Within rev-vdW-DF2 with spin-orbit coupling, 6L WSe2 with layer sequence AbA–BcB–CaC–BcB–CaC–BcB (bottom to top) (stacking listed bottom to top, anions in uppercase) (remark: not checked against measurements) is found to have a share of the valence band maximum on layer 6 from the bottom of 4 %, a conduction band minimum relative to the vacuum above (at 0.56 of the way from Γ to K) of -4.114 eV, a share of the conduction band minimum on layer 1 from the bottom of 14 %, a share of the conduction band minimum on layer 2 from the bottom of 23 %, a share of the conduction band minimum on layer 3 from the bottom of 22 % and a share of the conduction band minimum on layer 4 from the bottom of 25 %.